Calculated properties

Crystal, Space group, Functional, Result
RbCaSb, P4/nmm, r2SCAN+rVV10, C11 41.6 GPa; C12 5.5 GPa; C13 14.5 GPa; C33 32.6 GPa; C44 6.4 GPa; C66 16.2 GPa
monoclinic C8H15Cl3N2O4, P21, r2SCAN+rVV10, average Bader volume of C 6.9 Å3; average Bader volume of H 4.8 Å3; average Bader volume of O 16.9 Å3; average Bader volume of N 12.6 Å3; average Bader volume of Cl 28.3 Å3